r²SCAN+U gives CrMoO4F (space group P4/nmm, tetragonal) a V_zz(Cr) of 5.28 ×10²¹ V/m², an asymmetry parameter η of the Cr EFG tensor of 0.03, a magnitude of e²qQ/h at the Cr site of 19.2 MHz, a maximum chromium nuclear quadrupole resonance (NQR) frequency of 9.58 MHz, a V_zz(Mo) of 9.07 ×10²¹ V/m² and an asymmetry parameter η of the Mo EFG tensor of 0.03.